Computed values

[optB88-vdW//r2SCAN+rVV10] amorphous HfO2 surface with an OH density of 6.7 nm⁻², reaction O-H* + HfCp(NMe2)3 → O-Hf(C5H5)(NMe2)2* + HNMe2 (HfCp(NMe2)3 = (cyclopentadienyl)tris(dimethylamido)hafnium) at a full inhibitor layer of benzenethiol (bound by PhSH + OH* → C6H5S* + H2O; 4.2 per nm²), less one molecule per cell,, 1.19 nm² cell (remark: not checked against measurements; a surface atom is drawn up, over an unknown barrier; from a constrained structure, not a true saddle; one patch of a glass that a learned potential made; the true top may be higher): transition-state energy (relative to the separated reactants) = -0.20 eV, activation barrier (from the adsorbed state) = 0.97 eV, shift of the transition-state energy by the inhibitor (inhibited less uninhibited surface, each at its best site) = 1.53 eV
[ωB97M-V without VV10//ωB97X-D3(BJ)] gaseous SiCl(OH)3, name: chlorotrihydroxysilane (remark: not checked against measurements): mean static electronic polarizability = 7.31 Å³
[HISS] alpha-quartz SiO2, Li_i, net spin 0 μB at charge +1 and 1 μB at charge 0 (remark: one charge is never the lowest (negative U)): mass-weighted displacement ΔQ between the charge states (+1/0) = 4.71 amu^½ Å, largest displacement of an atom between the charge states (+1/0) = 0.55 Å
[LAK on r2SCAN geometries] non-crystalline In–Ga–Zn oxide with [In]:[Ga]:[Zn] = 1:3:6, O atom (bonded to 2 In, 1 Ga and 1 Zn; 3.84 Å from the defect) at interstitial H (charge +1; as a hydroxyl; nearest metals Zn at 2.5 Å, Zn at 2.5 Å, Zn at 2.5 Å, In at 2.6 Å and Zn at 3.1 Å) (remark: such values missed their lab check; a learned potential made the glass): quadrupole coupling C_Q of ¹⁷O = 2.35 MHz
[r2SCAN+rVV10] hexafluorobutadiene adsorbed on Ge(100)-(2×1), with one H on each dimer atom, coverage 0.78 per nm², intact (remark: at best metastable, as a reacted form is lower in r2SCAN+rVV10): net Bader charge on the adsorbate = -0.05 e, vacuum level shift on adsorption = -0.16 eV
[r²SCAN] amorphous In-Zn-O with In:Zn = 1:3, Zn atom (bonded to 4 O and 1 H; to 5 O without the defect; 1.72 Å from the defect) at an O vacancy holding two H (charge 0; as two H on metals; the missing O was bonded to 2 In and 2 Zn; nearest metals Zn at 1.9 Å, Zn at 2.3 Å, In at 2.4 Å, In at 2.6 Å and Zn at 2.7 Å) (remark: such values missed their lab check; a learned potential made the glass; includes a lasting rearrangement of the glass): quadrupole coupling C_Q of ⁶⁷Zn = 13.7 MHz, field-gradient asymmetry η = 0.47
[DD-r2SCAN] beta-Ga2O3 [C2/m], C_O-V_O associate, in its lowest form at each charge (remark: its two charges lie on unlike sites or axes; not checked against measurements): transition level above valence band (+2/0) = 3.48 eV, pressure coefficient of the transition level's height above the valence band (+2/0) = 8 meV/GPa, pressure coefficient of the transition level's depth below the conduction band (+2/0) = 37 meV/GPa
[PBEsol] Pca2₁ HfO2 with 6.25% Sc on cation sites, compensated by vacancies on 1.56% of O sites, (111) film at -3% biaxial strain, one quasi-random Hf30Sc2O63 cell, single domain, axis 1 the long one and 3 along the polarization as counted from fluorite (remark: not checked against measurements): elastic constant C44 = 87 GPa, elastic constant C55 = 94 GPa, elastic constant C66 = 131 GPa
[LDA] zinc blende Al0.83Sc0.17N doped with 4.17% Lu on the cation sites, stress-free, one quasi-random Al38Sc8Lu2N48 cell (remark: not checked against measurements): energy relative to the wurtzite phase = 79.1 meV per formula unit
[RPBE//r2SCAN+rVV10] NiAl(110), terrace coverage 1.1 F/nm², etch step *Al + *F → AlF(g) (the Al is an adatom, and takes F from the terrace), 0.92 nm² cell (remark: not checked against measurements; another form of the site takes a further ligand with no barrier): activation barrier = 0.04 eV, reverse barrier (from the adsorbed products) = 1.48 eV, overall barrier (largest rise from any state to a later one, desorption included) = 1.87 eV
[PBEsol on HSE06 geometries] diamond cubic Si, Nb_i, charge 0, spin 1/2, about C3v symmetry, nucleus: Si with 4 Si at 2.35 to 2.36 Å, 6.09 Å from the atom with the most spin, mean of 6 alike (remark: sensitive to the k-mesh; the isotropic part lacks core polarization): isotropic ²⁹Si hyperfine coupling a = -6.01 MHz, axial ²⁹Si hyperfine coupling b (A∥ = a + 2b) = -0.57 MHz
[r2SCAN ΔSCF on r2SCAN+rVV10 geometries] AlN(10-10) slab with each top Al terminated by a single NH2 and each top N by a single H, surface N atom (bonded to H and Al, and to Hf of the adsorbate; accepting an H bond from N, donating an H bond to N; level with the adsorbate-free surface's top heavy atom) beside the adsorbed product of the step N-H* + HfCl4 → N-HfCl3* + HCl, coverage 1.08 per nm² (remark: its lab check passed, but had no case like this; the product may have lower forms): core-level N 1s binding energy (from the vacuum level of the adsorbate-free surface, calibrated to one measured line) = 400.71 eV, core-level N 1s binding-energy shift (relative to the substrate's own line) = -0.16 eV, initial-state part of the N 1s shift (relative to the substrate's own line) = -0.36 eV, final-state (screening) part of the N 1s shift (relative to the substrate's own line) = 0.20 eV
[r2SCAN+rVV10//rev-vdW-DF2] reaction Ni(tmeda)* → Ni* + tmeda* on Si-terminated NiSi2(111), tmeda: tetramethylethylenediamine (remark: this method puts whole depositions too far uphill): reaction energy (each species adsorbed separately) = 0.09 eV
[r2SCAN+rVV10] a shorted capacitor of polar (Pca21) Hf0.5Zr0.5O2 (001) between W(110) electrodes, 8 cation planes thick, ordered alloy, bcc W strained to fit the film, abrupt single-domain model, polarization counted from cubic fluorite, with 1/2 N added for each outermost cation at its top interface, polarized away from the top interface (remark: not checked against measurements; includes any change in the interface's reconstruction): energy change from the stoichiometric interface (relative to N2 at 0 K, uncorrected) = -2.23 eV per N added
[LAK ΔSCF on r2SCAN geometries] amorphous In-Zn oxide (In:Zn = 1:1), In atom (with a share of the trapped electrons; neighbours O at 2.16, 2.17 and 2.17 Å; nearest metal In at 2.93 Å; 3.91 Å from the defect) at interstitial H (charge -1; as a hydroxyl; nearest metals Zn at 2.5 Å, Zn at 2.5 Å, Zn at 2.6 Å, In at 2.6 Å and In at 2.6 Å) (remark: not checked against measurements; a learned potential made the glass; metals trap two of the electrons, and in HSE06 such forms are almost never as stable as charge +1; without the cell's charged background, about 0.2 eV higher per unit of positive charge): core-level In 3d binding-energy shift (relative to its element's mean in the defect-free film) = -0.10 eV
[DD-PBE0 on HSE06 geometries] sapphire (Al2O3), Si_Al-V_Al associate, charge -1, spin 1/2, about C1 symmetry, nucleus: Si with 6 O at 1.75 to 1.88 Å, part of the defect, 5.48 Å from the atom with the most spin (remark: the isotropic part lacks core polarization): isotropic ²⁹Si hyperfine coupling a = 0.16 MHz, axial ²⁹Si hyperfine coupling b (A∥ = a + 2b) = -0.10 MHz